First-principles data

MoVSTe3 [P3m1, no. 156]; DFT (LDA); largest spin moment on one atom 0.764 μB